{"compound": "the fcc Rh(111) / 4 atomic planes of bcc Nb(110) / fcc Rh(111) junction", "system": "listed from the bottom up, matched at 11:9:11 surface cells, strained by up to 0.4%, each crystal's close-packed rows turned from the last one's by 5° then 5°, the two leads aligned", "method": "r2SCAN + Landauer transport", "remark": "this method missed its lab check on sharp joins of pure metals; an idealized interface; it has moments that may be an artifact", "AR [fΩ m²]": 1.42, "mean reflection coefficient for electrons [%]": 75.7, "Landauer conductance per unit area [×10¹⁵ S/m²]": 0.5345}